First-principles data

N₂O(ads) → NO(ads) + N(ads) on Mo(110) at a CH₂CHCH₂ precoverage of 2.7 nm⁻², in-plane cell area 1.12 nm² / optB88-vdW//rev-vdW-DF2 (remark: the same calculation in rev-vdW-DF2 missed its lab check on clean surfaces' barriers; an adsorbed state may be short-lived; it may split as it lands) / activation energy (Ea) relative to the adsorbed reactant state: 0.52 eV
reaction Ru(cymene)(chd)* → Ru(cyclo[CH2CHCHCHCHCH])(cymene)* + H* on Ru(10-15), chd: 1,3-cyclohexadiene, cymene: p-cymene / optB88-vdW//rev-vdW-DF2 (remark: the same calculation in rev-vdW-DF2 missed its lab check; an adsorbate's ring lies on the surface, and has nearly left its metal) / activation energy (Ea) relative to the adsorbed reactant state: 0.15 eV
Q³ α-cristobalite SiO₂(101) surface (4.9 SiOH nm⁻²), band of the Si-O stretch of O bonded to Hf and Si (mixed with the Hf-O stretch of O bonded to Hf and Si; one mode per cell) at the reacting site after the step O-Hf(C5H5)(NMe2)(OH)* + H2O → O-Hf(C5H5)(OH)2* + HNMe2 (earlier: HfCp(NMe2)3 binds at O-H and loses NMe2 as HNMe2, then H2O replaces the grafted group's NMe2 with OH, releasing HNMe2), in-plane cell area of 1.6 nm² / r2SCAN+rVV10 (remark: the product may have lower forms) / average length of the stretching bonds: 1.599 Å / longitudinal interatomic force constant (Cartesian IFC) of the bond: 28.2 eV/Å² / relative contribution of the named vibration to the band: 68 %
a 6-layer stack of BN in Ab Bc Ca Ab Bc Ab stacking, sites lettered from the bottom, anions in capitals / rev-vdW-DF2 (remark: not checked against measurements; this method probably binds layers somewhat too strongly) / per-interface interlayer cohesive energy: 21.41 meV/Å^2
clean Ge(111)-2×2 with adatoms, reaction H2Se(g) → SeH* + H* (dissociative adsorption; SeH goes to the Ge adatom and H to the Ge rest atom) at an adatom and the nearest rest atom (bare Ge and bare Ge), 1.66 nm² cell / RPBE//r2SCAN+rVV10 (remark: r2SCAN+rVV10 missed its lab check on barriers) / barrier height referenced to the adsorbed state: 0.04 eV / TS energy vs. separated reactants: 0.13 eV / barrier for the reverse reaction: 0.98 eV / energetic span of the reaction path (largest rise from any state to a later one): 0.13 eV
fluorinated anatase TiO2(001), with 4.7 terminal F per nm², recoil ejection of Ti from the surface, kick along the outward normal to the Ti atom, which has 5 Ti-O bonds to the surface and lies 1.67 Å below the highest atom, 1.28 nm² cell at 0 K, one trajectory after a recoil of 15.93 eV, the departing fragment being the kicked atoms with any ligands that hung on them, less any that have broken away / r2SCAN molecular dynamics / rise of the departing fragment at a time of 6.91 fs: 0.54 Å / rise of the departing fragment at a time of 14.71 fs: 1.07 Å / rise of the departing fragment at a time of 22.19 fs: 1.51 Å / rise of the departing fragment at a time of 33.7 fs: 2.04 Å / rise of the departing fragment at a time of 48.89 fs: 2.51 Å / rise of the departing fragment at a time of 65.46 fs: 3.04 Å
antimony-doped TiO₂ in the anatase (I41/amd) structure (Sb on 1.56% of Ti sites, 4.6×10²⁰ Sb atoms per cm³), periodic dopants in charge state q = 0, undoped lattice parameters from r2SCAN, w/o SOC / LAK on r2SCAN geometries (remark: the same calculation in HSE06 missed its lab check) / calculated carrier-induced bandgap shift at matched electron density (undoped host, uniform neutralising background): 0.021 eV / optical effective mass of the undoped host with the same number of electrons added in a jellium background: 0.802 m_e / unscreened plasma energy ħω_p of the undoped host at the same electron density in jellium: 0.886 eV
reaction Mo(N(CH3)2)4* → Mo(N(CH3)2)3* + N(CH3)2* on Si-terminated tetragonal MoSi2(112) precovered with 19.4 Mo per nm², in-plane cell area 1.65 nm² / harmonic transition-state theory on RPBE//rev-vdW-DF2 (remark: may be too fast, as any rise to the separated fragments isn't counted) / decadic logarithm of the forward rate coefficient in s⁻¹ at 200 °C: 9.9 / decadic logarithm of the forward rate coefficient in s⁻¹ at 300 °C: 10.4 / decadic logarithm of the forward rate coefficient in s⁻¹ at 400 °C: 10.7 / log₁₀ of the surface reaction probability per collision from the gas phase at 300 °C: 0.0
precursor complex for the gas-phase W(CH₃)₆ + SiH₂ → W(SiH₂CH₃)(CH₃)₅ insertion, multiplicity = 1 / PBE0-D3(BJ)//ωB97X-D3(BJ) (remark: not checked against measurements) / 298 K enthalpy referenced to the isolated reactants: -48.2 kJ/mol
elementary step CHCHCCHC* → CHCHCCC* + H* on the Al/Cu-terminated η2-CuAl(001) surface, with cell axes ordered b < c < a / harmonic transition-state theory on RPBE//rev-vdW-DF2 / decadic logarithm of the forward rate coefficient in s⁻¹ at 200 °C: -1.7 / decadic logarithm of the forward rate coefficient in s⁻¹ at 300 °C: 1.0 / decadic logarithm of the forward rate coefficient in s⁻¹ at 400 °C: 2.9 / 300 °C reverse rate constant per site at unit coverages, log10(k/s⁻¹): 2.5
zinc-blende gallium arsenide, defect pair of an interstitial H atom and N substituting for As (Hᵢ–N_As), charge 0, spin 1/2, about C3v symmetry, nucleus: As with 4 Ga at 2.45 to 2.48 Å, 8.4 Å from the atom with the most spin, mean of 6 alike / DD-PBE0 on HSE06 geometries (remark: the isotropic part lacks core polarization) / isotropic part of the ⁷⁵As hyperfine interaction: 5.52 MHz / ⁷⁵As anisotropic HFCC (A∥ − A_iso)/2: 0.39 MHz
COOH(ads) on PF₃-precovered Rh(111) with a PF₃ areal density of 3.0 × 10^14 cm⁻², in-plane cell area 1.01 nm² / rev-vdW-DF2 (remark: this method missed its lab check on clean surfaces) / formation energy referenced to gas-phase H₂O, CH₄ and H₂: 1.09 eV / coverage-induced change in adsorption energy from the clean surface (positive if weaker): -0.07 eV